First-principles data

Within r²SCAN, ZrO2:La,Nb (6.25 and 6.25 cat%, respectively) in the monoclinic P21/c phase (lattice-matched to the polar phase's (001) plane under 0% biaxial strain, own minimum-energy orientation, cation disorder from a single Zr28La2Nb2O64 SQS) (remark: not checked against measurements) is found to have an energy relative to the polar Pca21 film of -23.7 meV per formula unit. polar orthorhombic (Pca21) HfO2 with Y on 6.25% of the cation sites and compensating vacancies on 1.56% of the O sites (clamped to the polar phase's (111) plane at +1% biaxial strain, in its own lowest orientation, one quasi-random Hf30Y2O63 cell) was studied in GGA-PBEsol (remark: not checked against measurements), where its energy relative to the polar Pca21 film equals 0.0 meV per formula unit. monoclinic (P21/c) ZrO2 (clamped to the polar phase's (101) plane at -3% biaxial strain, in its own lowest orientation) was studied in LDA (remark: not checked against measurements; the monoclinic phase is strongly distorted), where its energy relative to the polar Pca21 film equals 3.6 meV per formula unit. Within HSE06 on r2SCAN+rVV10 geometries, antipolar orthorhombic (Pbca) HfO2 with N on 3.12% of the anion sites and compensating vacancies on 1.56% of the O sites (clamped to the polar phase's (001) plane at -2% biaxial strain, in its own lowest orientation, Hf32O61N2 cell) (remark: not checked against measurements) is found to have an energy relative to the polar Pca21 film of -53.7 meV per formula unit. Within r2SCAN+rVV10, Er-doped antipolar orthorhombic Pbca Hf0.5Zr0.5O2 with 6.25% Er on the cation sites and 1.56% charge-compensating O vacancies on the O sites (lattice-matched to the polar phase's (111) plane under 0% biaxial strain, own minimum-energy orientation, cation disorder from a single Hf15Zr15Er2O63 SQS) (remark: not checked against measurements) is found to have an energy relative to the polar Pca21 film of -13.1 meV per formula unit. charge-compensated Ca-doped tetragonal HfO2 (P42/nmc) with Ca on 6.25% of cation sites and vacancies on 3.12% of O sites (lattice-matched to the polar phase's (111) plane under -2% biaxial strain, own minimum-energy orientation, cation disorder from a single Hf30Ca2O62 SQS) was studied in r2SCAN+rVV10 (remark: this method missed its lab check; the tetragonal cell is distorted, and is tetragonal only on average), where its energy relative to the polar Pca21 film equals -38.6 meV per formula unit. Within r2SCAN+rVV10, Ce-doped antipolar orthorhombic Pbca ZrO2 with 6.25% of the cation sites occupied by Ce (lattice-matched to the polar phase's (001) plane under +3% biaxial strain, own minimum-energy orientation, cation disorder from a single Zr30Ce2O64 SQS) (remark: not checked against measurements) is found to have an energy relative to the polar Pca21 film of -16.3 meV per formula unit. Within LDA, Hf0.5Zr0.5O2:Lu (6.25 cat%) in the monoclinic P21/c phase with compensating V_O on 1.56% of sites (lattice-matched to the polar phase's (001) plane under +2% biaxial strain, own minimum-energy orientation, cation disorder from a single Hf15Zr15Lu2O63 SQS) (remark: not checked against measurements) is found to have an energy relative to the polar Pca21 film of -70.3 meV per formula unit.